First-principles data

We ran r2SCAN+SOC on chalcopyrite ZnSnN2 [I-42d] and found that its volume is 13.5 Å³ per atom.
We ran r2SCAN+D3(BJ) on a 2D slab of epsilon-indium monoselenide (thickness of 3 layers) and found that its average nearest-neighbor distance ⟨dNN⟩ is 2.645 angstrom, its thickness between the outermost atoms is 22.27 angstrom and its mean interlayer spacing ⟨d⟩ is 8.472 angstrom.
When Co4Ni2Al9 intermetallic [R3, No. 146] is calculated with PBEsol, the theoretical band-gap energy is 0.00 eV.
We ran r2SCAN on ordered Cu2ZnSnTe0.5S2.5Se [P1, No. 1] (closely spaced dopants) and found that its energy change ΔE on forming the pair from isolated defects is 0.057 eV.
When the (010) surface of Pt2GeBi [Pbcm] (10.9 Å film) is calculated with v2-sregTM, the DOS within ~0.2 eV of EF is 0.495 states/eV per atom.
When Pb substituting for Sb in Mg8LaSb6 [R-3] (1 in 12) is calculated with r2SCAN (remark: doubtful), the DOS within ~0.4 eV of EF is 0.182 states/eV per atom.
When a neutral Cu-on-Ge antisite in copper titanium germanide CuTiGe [P63mc, No. 186] (36-atom cell, μi = μi(pure element)) is calculated with PET-OMAD-S (machine-learned potential), the formation energy E_f is 1.24 eV.
When the (11-20) facet of BaSrPtZn intermetallic [R3m, No. 160] (t_film = 6.7 Å) is calculated with HSE06, the work function is 2.69 eV.